We ran rev-vdW-DF2 on the band of the up-and-down vibration of H bonded to three Ru (one mode per cell) at the reacting site after the step NMe2* → MeN=CH2* + H* (earlier: NMe2 is adsorbed alone) on clean Ru(0001) (cell covering 1.0 square nanometres) (remark: such values missed their lab check in r2SCAN+rVV10; the product may have lower forms) and found that its harm. freq. is 1167 cm-1.

When the band of the rock of CH3 bonded to Mo and Si (the 2nd highest in wavenumber of 3 such; 2 modes per cell) at the reacting site after the step SiMe3(NMe2) → SiMe3* + NMe2* on clean Mo(110) (cell covering 1.1 square nanometres) is calculated with rev-vdW-DF2 (remark: such values missed their lab check in r2SCAN+rVV10; the product may have lower forms), the mean harmonic wavenumber weighted by IR intensity is 737 cm-1.